First-principles data

Compound	Symmetry	System	Method	Remark	Surface energy γ relative to the bulk crystal and gas-phase H2 [J/m^2]
zinc-blende SiGe	-	(110) surface plane, 17.8 Å layer with hydrogen surface passivation	DFT (LDA)	-	0.195
diamond cubic Si	-	(001) surface plane, 5.4 Å layer with hydrogen surface passivation	DFT-PBEsol	-	0.488
R8 Ge	-	(10-10) surface plane, 9.3 Å layer with hydrogen surface passivation	PET-OMat-S (machine-learned potential)	-	0.299
lonsdaleite (C)	P63/mmc	(10-10) surface, 8.7 Å film, hydrogen-capped	DFT-PBE	-	-0.735
SnSi2Ge3	P3m1	(11-20) surface plane, 4.0 Å layer with hydrogen surface passivation	DFT (r2SCAN)	doubtful: it includes the strain energy of another functional's geometry	0.221
zinc-blende SiC	-	(110) surface plane, 7.7 Å layer with hydrogen surface passivation	DFT (r2SCAN)	-	-0.066
SnGe	Pmma	(100) surface plane, 6.5 Å layer with hydrogen surface passivation	DFT (LDA)	doubtful: it includes the strain energy of another functional's geometry	0.322
Si3GeSn2	P3m1	(11-20) surface plane, 6.3 Å layer with hydrogen surface passivation	revPBE	doubtful: it includes the strain energy of another functional's geometry	0.175
zinc-blende SnC	F-43m	(110) surface plane, 7.1 Å layer with hydrogen surface passivation	MACE-MPA-0 (machine-learned potential)	-	-0.619
GeSi2	C2/m	(001) surface, 22.5 Å film, hydrogen-capped	DFT (LDA)	doubtful: it includes the strain energy of another functional's geometry	0.119
Sn2SiGe3	P3m1	(11-20) surface plane, 8.4 Å layer with hydrogen surface passivation	PBE+D3	doubtful: it includes the strain energy of another functional's geometry	0.373
SiSn	Pmma	(001) surface plane, 6.1 Å layer with hydrogen surface passivation	PBE+D3(BJ)+SOC	doubtful: it includes the strain energy of another functional's geometry	1.012
SnSiGe2	Pmn21	(100) surface plane, 6.2 Å layer with hydrogen surface passivation	DFT-PBE	doubtful: it includes the strain energy of another functional's geometry	0.287
Ge3Si	P3m1	(11-20) surface plane, 8.0 Å layer with hydrogen surface passivation	revPBE	doubtful: it includes the strain energy of another functional's geometry	0.183
hexagonal diamond Sn	P63/mmc	(0001) surface, 3.8 Å film, hydrogen-capped	PET-OMAD-S (machine-learned potential)	-	0.389
SnGeSi4	Imm2	(010) surface plane, 4.0 Å layer with hydrogen surface passivation	PET-OMat-S (machine-learned potential)	-	0.127
SnSi2	I-4m2	(100) surface, 6.2 Å film, hydrogen-capped	SCAN	doubtful: it includes the strain energy of another functional's geometry	0.200
Sn2GeSi	R3m	(11-20) surface plane, 8.4 Å layer with hydrogen surface passivation	PET-OMat-S (machine-learned potential)	-	0.077
Ge2Si	Imma	(100) surface plane, 7.9 Å layer with hydrogen surface passivation	DFT (r2SCAN)	-	0.267